Computed values

We ran r²SCAN+rVV10//rev-vdW-DF2 on CO on the (110) surface of molybdenum precovered with 10.7 nitrogen atoms per nm² (surface cell area 1.12 nm²) (remark: the same calculation in rev-vdW-DF2 missed its lab check on clean surfaces; the layer has a lower arrangement that the search missed) and found that its binding energy to the surface (negative if bound) is -1.11 eV and its change in adsorption energy relative to the clean surface (positive = weaker binding) is 1.05 eV.

We ran r²SCAN on HSE06 geometries on the complex formed by nitrogen at the oxygen position and an oxygen vacancy defect (NO–VO) in beta-Ga2O3 (charge +2, spin 1/2, on the O site with 4 Ga at a mean 2.01 Å and the O site with 3 Ga at a mean 1.87 Å, about C1 symmetry, nucleus: Ga with 4 O at 1.83 to 1.87 Å, 3.33 Å from the atom with the most spin) and found that its ⁶⁹Ga quadrupole coupling constant is -16.5 MHz and its net unpaired spin inside the atomic Voronoi polyhedron is -0.001 electrons.

We ran PBE0-D3(BJ)/SMD//B3LYP-D4 on the process Si(NH2)4 + H2O2 → NH3 + Si(NH2)3(OOH) in the aqueous phase (undissociated solutes at 1 mol L⁻¹ in pure water, no explicit solvent molecules) (remark: checked against only a few measurements) and found that its reaction Gibbs energy Δ_rG at 25 °C is -34.1 kJ/mol.

When the reaction HF(g) → HF(surface, split or whole) on hydroxylated α-cristobalite SiO2(101) with 4.9 single silanols per nm², after adsorption of 1.2 HF per nm² (1.63 nm² surface cell) is calculated with r²SCAN+rVV10 (remark: not checked against measurements), the mean ΔE_rxn from zero up to this coverage is -1.06 eV and the mean energy change of the reaction on going from 0.6 nm⁻² to this coverage is -1.07 eV.

We ran r2SCAN on Cl-substituted SnO2 (P42/mnm, 1.56% of the O sublattice, dopant concentration 8.6×10²⁰ cm⁻³) (ordered neutral dopants, lattice constants fixed at pristine r2SCAN values, dopant site symmetry mm2, SOC neglected) (remark: not checked against measurements; another form is close in energy, and other methods may prefer it) and found that its Fermi level relative to the conduction band minimum in the rigid-band model of the undoped host with the same number of electrons is 1.115 eV and its DOS at the Fermi level in the rigid-band approximation (undoped host, same electron density) is 1.5e+21 per eV per cm³.

When an O atom (bonded to 2 In, 1 Ga and 1 Zn at 1.87 to 2.30 Å) in amorphous InGaZnO4 (cooled at 270 K/ps) (defect-free, quenched sample 4) is calculated with r²SCAN with semicore states (remark: such values missed their lab check; a learned potential made the glass; the sign means little, as η is near 1), the ¹⁷O quadrupole coupling constant (C_Q) is -1.08 MHz.

We ran HSE06 on copper at the gallium position (CuGa) in hexagonal GaN (charge 0, spin 1, about Cs symmetry, nucleus: Ga with 4 N at 1.94 to 1.95 Å, 3.23 Å from the atom with the most spin, mean of 2 alike) (remark: the isotropic part lacks core polarization) and found that its principal value of A(⁶⁹Ga) closest to zero is -23.8 MHz, its intermediate-magnitude principal value of the ⁶⁹Ga hyperfine tensor is -24.9 MHz and its ⁶⁹Ga principal hyperfine coupling constant (largest in magnitude) is -26.2 MHz.

When LiSr2Ge3 (Fmmm) (crystal structure from r²SCAN, cell edges a, b, c in order of increasing length) is calculated with HSE06, the a-axis ρ₀λ figure of merit in the constant-mean-free-path approximation is 59.7 ×10⁻¹⁶ Ω m², the ρλ along the b axis at constant λ is 155 ×10⁻¹⁶ Ω m², the resistivity–mean free path product for transport along c, constant-λ approximation is 98.3 ×10⁻¹⁶ Ω m² and the resistivity times electron mean free path (same λ for all states, from the directional mean of the conductivity) is 89.9 ×10⁻¹⁶ Ω m².

We ran RPBE//rev-vdW-DF2 on the reaction TiCpCl3* → Ti(cyclo[CCHCHCHCH])Cl3* + H* on Si-terminated TiSi(210) (axes b < c < a) (remark: the barrier may be too low, as DFT didn't follow the whole path) and found that its intrinsic activation energy of the surface step, from the adsorbed reactant is 1.19 eV and its E_a,app (from the gas-phase reactant) is 0.91 eV.

When the band of the O-H stretch of hydrogen-bonded OH bonded to Si (one mode per cell) at the reacting site after the step O-H* + Hf(NEtMe)4 → O-Hf(NEtMe)3* + HNEtMe on Si(100)-(2×1), with one OH and one H on each dimer, and every OH on the same side of the row (1.2 nm² cell) is calculated with r²SCAN+rVV10 (remark: the product may have lower forms; rough for a hydrogen-bonded group), the Morse-corrected vibrational frequency is 2755 1/cm.

We ran HSE06 ΔSCF on r²SCAN+rVV10 geometries on a surface Al atom (bonded to 3 O, and to Cl of the adsorbate; 0.2 Å above the adsorbate-free surface's top heavy atom; one of 2 alike) beside intact adsorbed SiH2Cl2 on bare (0001) surface of α-Al2O3 (surface concentration Γ = 0.73 nm⁻²) (remark: its lab check passed, but had no case like this; at best metastable, as a reacted form is lower) and found that its aluminum 2p3/2 core-electron binding energy shift (ΔCEBE) from the same level in the substrate is 0.30 eV.

We ran HSE06 on W on Y's site in YAG (Y3Al5O12) (Ia-3d) and found that its highest stable defect charge state is 3 e.

When the reaction Ru(Me-amd)2(CO)* → Ru(Me-amd)2* + CO* on Ru(10-11) (Me-amd: N,N'-dimethylacetamidinate) is calculated with harmonic transition-state theory on optB88-vdW//rev-vdW-DF2 (remark: the same calculation in rev-vdW-DF2 missed its lab check on barriers), the log₁₀ of the forward rate constant k_f (s⁻¹) at 200 °C is 10.6, the log₁₀ of the forward rate constant k_f (s⁻¹) at 300 °C is 11.0, the log₁₀ of the forward rate constant k_f (s⁻¹) at 400 °C is 11.4 and the log10 of the reverse reaction rate per site in s⁻¹ at unit coverages and 300 °C is 7.2.

When the gas-phase dissociative ionization e⁻ + Ge(OH)(acac) → Ge(OH) + acac⁺ (rearranged) + 2 e⁻ (acac: acetylacetonato) is calculated with r²SCAN-D4//ωB97X-D3(BJ) (remark: not checked against measurements), the E_th (thermochemical, 0 K) is 12.47 eV.

We ran RPBE-D3//r²SCAN+rVV10 on GaEt3 adsorbed on hydroxylated monoclinic HfO2(-111), with 2.3 terminal OH, 2.3 bridging OH and 2.3 H2O per nm² (coverage 0.76 per nm², intact) (remark: not checked against measurements; a bond of the surface opens) and found that its ΔE_ads (negative means binding) is -0.96 eV.

We ran transition-state theory on optB88-vdW//r²SCAN+rVV10 on the reaction O-H* + Ru(tmm)(CO)3 → O-Ru(CO)3(tmm·H)* (Ru(tmm)(CO)3 = tricarbonyl(trimethylenemethane)ruthenium) at a full inhibitor layer of acetylacetone (enol) (bound by Hacac + OH* → C5H7O2* + H2O; 3.1 per nm²) on amorphous Ta2O5 with 4.7×10¹⁴ OH/cm² (1.27 nm² surface unit cell, gas-phase pressure of 10 Pa) (remark: not checked against measurements; one patch of a glass that a learned potential made; the slab has a lower form; with estimated vibrations) and found that its Arrhenius activation energy of the surface reaction starting from the adsorbed state at 250 °C is 1.76 eV, its base-10 logarithm of the unimolecular rate constant from the adsorbed state in s⁻¹ at 250 °C is -4.0, its log k_b (base 10, backward reaction, s⁻¹) at 250 °C is 3.9 and its log10 of the site-normalized forward reaction rate in s⁻¹ at 250 °C, treating the reaction as irreversible is -9.9.

We ran r²SCAN+rVV10 on the reaction SnH3* + H* → SnH2* + H2(g) (elimination from an adsorbed fragment; the group's H leaves with the other site's H) at the two atoms of one dimer (Ge-SnH3 and Ge-H) on otherwise H-terminated Si(001)-(2×1) (2.36 nm² supercell) (remark: not checked against measurements; the path's product lies well above the lowest) and found that its backward activation energy from the adsorbed product complex is 0.05 eV and its overall kinetic barrier (largest E_later − E_earlier over all pairs of states, counting desorption) is 1.77 eV.

We ran HSE06 on N_O-H complex near the a-HfO2/a-InGaZn4O7 interface (distance from interface 1 into the amorphous InGaZn4O7: 2.7 Å) (remark: one site in one model; includes a wider rearrangement of the stack; the passivant doesn't stay bonded at the defect; not checked against measurements) and found that its hydrogen binding energy (positive when bound, relative to the free atom) for E_F at the top of the valence band of amorphous InGaZn4O7 is 5.43 eV and its E_bind of H (isolated-atom reference, positive = stable against loss of the atom), E_F at mid-gap of amorphous InGaZn4O7 is 4.20 eV.

We ran ωB97X-D3(BJ) on the vapor-phase ligand metathesis of ScBr3 with AlCl3 giving ScBr2Cl and AlBrCl2 and found that its entropy change of the reaction at 298 K and 1 bar is 20.1 J/(mol K) and its vibrational zero-point term in Δ_rH is -0.2 kJ/mol.

When an ordered monolayer of the phosphonic acid C12H27O3P (R-PO(OH)2 → RPO3H* + ½ H2, R = dodecyl) on bare Au(111) (4.58 molecules per nm², 1 per cell) is calculated with optB88-vdW on rev-vdW-DF2 geometries (remark: not checked against measurements; noisy by about 0.05 eV; without the herringbone reconstruction), the work function of the bare surface is 5.48 eV.

When hafnium at the titanium position (HfTi) in tetragonal PbTiO3 (P4mm) is calculated with DD-RSH-CAM, the only stable charge state is 0.00 e.

When Si2H6 adsorbed on clean cubic TaN(100) (distorted) (coverage 0.65 per nm², reacted: split into 2 × SiH3 (on Ta), 1 Si-Si bond opened) is calculated with rev-vdW-DF2 (remark: the same calculation in r2SCAN+rVV10 missed its lab check; the thin slab distorts; the surface is metastable, as it has a lower form; other products may be lower), the reactive adsorption energy from the gas (negative if exothermic) is -2.21 eV.

We ran r2SCAN on Al (Fm-3m) (pulled along [100] under a steady isostatic pressure of 8 GPa, otherwise free to deform, stress and strain zeroed after pressurization) and found that its volume change at 1% tensile strain is 0.4 %, its volume change at 2.5% tensile strain is 1.0 %, its volume change at 5% tensile strain is 2.1 %, its volume change at 7.5% tensile strain is 3.4 %, its volume change at 10% tensile strain is 4.8 % and its volume change at 12.5% tensile strain is 6.2 %.

We ran r2SCAN on the bromine interstitial (Br_i) in Rh (Fm-3m) (ground-state configuration, Br adjacent to 6 Rh) (remark: rough, from a coarse k-mesh) and found that its trace of the relaxation volume tensor is 27.3 Å3.